First-principles data

According to transition-state theory on HSE06-D3(BJ)//r2SCAN+rVV10, bis(dimethylamino)dimethylsilane adsorbed on Cu2O(100) with 5.6 bridging OH per nm² (a model of copper's native oxide) (1.43 nm² cell, gas at 10 Pa) (remark: not checked against measurements) has a log10 of the fractional coverage of physisorbed or chemisorbed intact molecules in equilibrium with the gas at 250 °C, not counting reactions of -5.4.
According to transition-state theory on optB88-vdW//r2SCAN+rVV10, MoO2Cl2 adsorbed on a full inhibitor layer of trimethoxy(phenyl)silane (bound by SiPh(OMe)3 + H* → SiC8H11O2* + CH4O; 2.1 per nm²), less one molecule per cell, on amorphous SiO2 with 4.1 OH per nm² (1.45 nm² cell, gas at 10 Pa) (remark: not checked against measurements; one patch of a glass that a learned potential made; the reference layer relaxed to a lower form; the slab has a lower form; with estimated vibrations) has a log10 of the fractional coverage of physisorbed or chemisorbed intact molecules in equilibrium with the gas at 400 °C, not counting reactions of -5.7.
According to transition-state theory on r2SCAN+rVV10, methoxo(methyl)bis(methylcyclopentadienyl)hafnium adsorbed on a full inhibitor layer of bis(dimethylamino)dimethylsilane (bound by SiMe2(NMe2)2 + H* → SiC4H12N* + C2H7N; 1.7 per nm²), less one molecule per cell, on amorphous HfO2 with 6.7 OH/nm² (1.19 nm² cell, gas at 10 Pa) (remark: not checked against measurements; one patch of a glass that a learned potential made; with estimated vibrations) has a log10 of the fractional coverage of physisorbed or chemisorbed intact molecules in equilibrium with the gas at 250 °C, not counting reactions of -2.3.
According to transition-state theory on optB88-vdW//r2SCAN+rVV10, RuO4 adsorbed on a full inhibitor layer of ethanethiol (bound by EtSH → C2H5S* + ½ H2; 6.3 per nm²), less one molecule per cell, on Ru(0001) (clean surface) (1.57 nm² cell, gas at 10 Pa) (remark: not checked against measurements; its electronic state is in doubt; the inhibitors move aside, over an unknown barrier; with estimated vibrations) has a log10 of the fractional coverage of physisorbed or chemisorbed intact molecules in equilibrium with the gas at 250 °C, not counting reactions of 0.0.
At the transition-state theory on r2SCAN+rVV10 level, (cyclopentadienyl)tris(dimethylamido)hafnium adsorbed on a full inhibitor layer of bis(dimethylamino)dimethylsilane (bound by SiMe2(NMe2)2 → SiC4H12N* + C2H6N*; 1.3 per nm²) on W(110) (clean surface) (1.48 nm² cell, gas at 10 Pa) (remark: not checked against measurements; with estimated vibrations) shows a log10 of the fractional coverage of physisorbed or chemisorbed intact molecules in equilibrium with the gas at 250 °C, not counting reactions of -8.8.
According to transition-state theory on rev-vdW-DF2//r2SCAN+rVV10, HfCl4 adsorbed on a full inhibitor layer of bis(dimethylamino)dimethylsilane (bound by SiMe2(NMe2)2 + H* → SiC4H12N* + C2H7N; 2.0 per nm²), less one molecule per cell, on amorphous TiO2 with 4.1 OH/nm² (1.46 nm² cell, gas at 10 Pa) (remark: not checked against measurements; one patch of a glass that a learned potential made; with estimated vibrations) has a log10 of the fractional coverage of physisorbed or chemisorbed intact molecules in equilibrium with the gas at 250 °C, not counting reactions of 0.0.
At the transition-state theory on optB88-vdW//r2SCAN+rVV10 level, tricarbonyl(trimethylenemethane)ruthenium adsorbed on TiN(111), with a full layer of O in the places of the next N, and H on one O in three (0.93 nm² cell, gas at 10 Pa) (remark: not checked against measurements) shows a log10 of the fractional coverage of physisorbed or chemisorbed intact molecules in equilibrium with the gas at 250 °C, not counting reactions of -6.4.
According to transition-state theory on optB88-vdW//r2SCAN+rVV10, Mo(CO)6 adsorbed on a full inhibitor layer of aniline (bound by aniline → C6H6N* + ½ H2; 2.6 per nm²) on Mo(110) (clean surface) (1.54 nm² cell, gas at 10 Pa) (remark: not checked against measurements; with estimated vibrations) has a log10 of the fractional coverage of physisorbed or chemisorbed intact molecules in equilibrium with the gas at 250 °C, not counting reactions of -7.6.
At the transition-state theory on optB88-vdW//r2SCAN+rVV10 level, tetrakis(ethylmethylamido)hafnium adsorbed on a-WO3 surface (4.1 OH nm⁻²) representing the native oxide of tungsten (1.46 nm² cell, gas at 10 Pa) (remark: not checked against measurements; one patch of a glass that a learned potential made) shows a log10 of the fractional coverage of physisorbed or chemisorbed intact molecules in equilibrium with the gas at 250 °C, not counting reactions of -0.2.
At the transition-state theory on r2SCAN+rVV10 level, aniline adsorbed on Si(100)-(2×1), with one NH2 and one H on each dimer, and every NH2 on the same side of the row (1.18 nm² cell, gas at 10 Pa) (remark: not checked against measurements) shows a log10 of the fractional coverage of physisorbed or chemisorbed intact molecules in equilibrium with the gas at 250 °C, not counting reactions of -7.3.
At the transition-state theory on ωB97M-V//r2SCAN+rVV10 level, PCl3 adsorbed on amorphous Si3N4 with surface densities of 4.3 NH2 and 4.3 NH per nm² (1.16 nm² cell, gas at 10 Pa) (remark: not checked against measurements; one patch of a glass that a learned potential made; the adsorbed molecule has a nearly broken bond; the slab has a lower form) shows a log10 of the fractional coverage of physisorbed or chemisorbed intact molecules in equilibrium with the gas at 250 °C, not counting reactions of -5.2.
According to transition-state theory on r2SCAN+rVV10, N,N-dimethylaniline adsorbed on bare Cu(111) (0.88 nm² cell, gas at 10 Pa) has a log10 of the fractional coverage of physisorbed or chemisorbed intact molecules in equilibrium with the gas at 250 °C, not counting reactions of -1.1.
According to transition-state theory on ωB97M-V//r2SCAN+rVV10, H2 adsorbed on a full inhibitor layer of trichloro(propyl)silane (bound by Si(nPr)Cl3 + H* → SiC3H7Cl2* + HCl; 2.7 per nm²) on amorphous Al2O3 with 7.2 OH/nm² (1.11 nm² cell, gas at 10 Pa) (remark: r2SCAN+rVV10 missed its lab check on layers' densities and losses; one patch of a glass that a learned potential made; the slab has a lower form) has a log10 of the fractional coverage of physisorbed or chemisorbed intact molecules in equilibrium with the gas at 250 °C, not counting reactions of -7.0.
According to transition-state theory on rev-vdW-DF2//r2SCAN+rVV10, tetrakis(dimethylamido)hafnium adsorbed on a full inhibitor layer of trimethoxy(propyl)silane (bound by Si(nPr)(OMe)3 → SiC5H13O2* + CH3O*; 1.3 per nm²), less one molecule per cell, on bare (001) face of TiSi2 in the C54 structure (Strukturbericht notation) (1.57 nm² cell, gas at 10 Pa) (remark: not checked against measurements; the slab has a lower form; with estimated vibrations) has a log10 of the fractional coverage of physisorbed or chemisorbed intact molecules in equilibrium with the gas at 250 °C, not counting reactions of 0.0.
At the transition-state theory on rev-vdW-DF2//r2SCAN+rVV10 level, H2 adsorbed on hydroxylated monoclinic ZrO2(-111), with 4.5 bridging OH per nm², carrying the product of MoCl5 → MoCl4* + Cl* (1.33 nm² cell, gas at 10 Pa) (remark: not checked against measurements; the precursor's own reaction is doubtful; the reference surface relaxed to a lower form) shows a log10 of the fractional coverage of physisorbed or chemisorbed intact molecules in equilibrium with the gas at 250 °C, not counting reactions of -8.0.